Calculated properties

crystal; system; theory; bond length from Ti to the ligand's carbonyl O [Å]; bond length from Ti to hydroxide [Å]; shortest bond length from Ti to water [Å]; longest bond length from Ti to water [Å]
aqueous [Ti(C5H7O2)(OH)(H2O)3]²⁺; "octahedral, singlet, ligand bound by 2 carbonyl O; ligand, in any protonation state: acetylacetonate"; B3LYP-D4/C-PCM with no outer waters; 1.909; 1.762; 2.087; 2.108